Calculated properties

According to r2SCAN, SrPt2ZnGe (100) (I-4m2) (6.5-Å-thick slab) has a surface energy of 1.00 J/m².
At the MACE-MPA-0 (machine-learned potential) level, LaPtGa2 (001) (Cmcm) (8.6-Å-thick slab) shows a surface energy of 1.01 J/m².